Calculated properties

* MgZn$_3$O$_4$ (#31), O interstitial (O$_{\mathrm{i}}$): HSE donor level (0/+) above E$_v$ 0.59 eV, donor level (0/+) below E$_c$ 2.61 eV, transition level (2-/0) above E$_v$ 3.05 eV, transition level (2-/0) below E$_c$ 0.15 eV
* Sc$_2$Se$_2$S (#12), S vacancy (V$_{\mathrm{S}}$): HSE (remark: further charges may be stable) double donor level (+/2+) above E$_v$ 1.48 eV, double donor level (+/2+) below E$_c$ 0.05 eV, donor level (0/+) above E$_v$ 1.52 eV, donor level (0/+) below E$_c$ 0.01 eV